Simulation summary

1. Ba2TmInSe5 (Cmc21), (010) surface, ending in Se over InSe: r2SCAN+rVV10 outward relaxation of surface Se atoms relative to the slab center -0.02 Å
2. Tb2CuGe4O12 (P-1), (010) surface, ending in O over Ge, O and O: r²SCAN outward relaxation of surface O atoms relative to the slab center -0.03 Å
3. Zn₂SiO₄ (R3̄, No. 148), (213̄1) face, outermost layer Zn, subsurface Zn and 3 O: r²SCAN outward relaxation of surface Zn atoms relative to the slab center -1.51 Å
4. Pb₃SnTe₄ (P4/mmm, No. 123), (111) face, outermost layer a half-occupied layer of SnTe, subsurface PbTe: r2SCAN+rVV10 outward relaxation of surface Te atoms relative to the slab center -0.16 Å, outward relaxation of surface Sn atoms relative to the slab center -0.35 Å
5. BaSrCa₂Se₄ (P2/m, No. 10), (311̄) face, outermost layer BaSrCa₂Se₄, subsurface BaSrCa₂Se₄: r2SCAN+rVV10 outward relaxation of surface Se atoms relative to the slab center 0.00 Å, outward relaxation of surface Ba atoms relative to the slab center 0.13 Å, outward relaxation of surface Sr atoms relative to the slab center -0.12 Å
6. NdRh₃C (Pm3̄m, No. 221), (110) face, outermost layer a half-occupied layer of Rh, subsurface NdRhC: r²SCAN outward relaxation of surface Rh atoms relative to the slab center -0.25 Å
7. Ba₂Cu₂ThS₅ (C2/m, No. 12), (101̄) face, outermost layer a half-occupied layer of Cu, subsurface S and S: r²SCAN outward relaxation of surface Cu atoms relative to the slab center -0.34 Å
8. Y2Ni2Ga (Immm), (011) surface, ending in Y over Ni: r²SCAN outward relaxation of surface Y atoms relative to the slab center 0.06 Å
9. CaBe2Ge2-type HoIr₂Si₂, (100) face, outermost layer HoIr₂Si₂, subsurface HoIr₂Si₂: r²SCAN outward relaxation of surface Ho atoms relative to the slab center -0.23 Å, outward relaxation of surface Si atoms relative to the slab center 0.06 Å
10. BiZn₂VO₆ (P1̄, No. 2), (001) face, outermost layer O (out of VO₂), subsurface VO (out of VO₂) and O: r²SCAN outward relaxation of surface O atoms relative to the slab center -0.44 Å
11. Ca₄IrGa (C2/c, No. 15), (111̄) face, outermost layer Ca, subsurface Ca and Ir: r²SCAN outward relaxation of surface Ca atoms relative to the slab center -0.52 Å
12. AgZn₂InTe₄ (I4̄2m, No. 121), (001) face, outermost layer a half-occupied layer of Zn, subsurface 2 Te: r2SCAN+rVV10 outward relaxation of surface Zn atoms relative to the slab center -1.42 Å
13. NiRh₂Se₄ (C2/m, No. 12), (201̄) face, outermost layer Se, subsurface Rh, Se and Ni: r²SCAN outward relaxation of surface Se atoms relative to the slab center -0.07 Å
14. La₃TlC (Pm3̄m, No. 221), (111) face, outermost layer a half-occupied layer of C, subsurface La₃Tl: r²SCAN outward relaxation of surface C atoms relative to the slab center -2.08 Å
15. ZrPd₅ (Cmmm, No. 65), (010) face, outermost layer 2 Pd, subsurface ZrPd: r²SCAN outward relaxation of surface Pd atoms relative to the slab center -0.04 Å
16. IrGa3 (P42/mnm), (111) surface, ending in half a plane of Ga over Ga: r²SCAN outward relaxation of surface Ga atoms relative to the slab center -0.76 Å
17. Cu3AsSe4 (I-42m), (001) surface, ending in half a plane of Cu over 2 Se: r²SCAN outward relaxation of surface Cu atoms relative to the slab center -1.14 Å
18. Pr₅GeSi₂ (I4/mcm, No. 140), (101) face, outermost layer a half-occupied layer of Pr, subsurface Pr and Si: r²SCAN outward relaxation of surface Pr atoms relative to the slab center -0.18 Å
19. rock-salt ZrN, (110) face, outermost layer a half-occupied layer of ZrN, subsurface ZrN: r²SCAN outward relaxation of surface Zr atoms relative to the slab center -0.24 Å, outward relaxation of surface N atoms relative to the slab center -0.10 Å
20. SrBiSe2F (P4/nmm), (111) surface, ending in half a plane of F over Se: r2SCAN+rVV10 outward relaxation of surface F atoms relative to the slab center -0.25 Å
21. γ-Cu₃Sn, (111) face, outermost layer a half-occupied layer of Cu, subsurface Cu and Sn: r²SCAN outward relaxation of surface Cu atoms relative to the slab center -0.43 Å
22. M-YNbO₄, (110) face, outermost layer YO, subsurface O: r²SCAN outward relaxation of surface O atoms relative to the slab center 0.16 Å, outward relaxation of surface Y atoms relative to the slab center -0.31 Å
23. Th₂Pd₂In (P4/mbm, No. 127), (201) face, outermost layer Pd, subsurface Th: r²SCAN outward relaxation of surface Pd atoms relative to the slab center -0.26 Å
24. Pt₅GaP (P4/mmm, No. 123), (101) face, outermost layer a half-occupied layer of Pt, subsurface Pt and Pt: r²SCAN outward relaxation of surface Pt atoms relative to the slab center -0.20 Å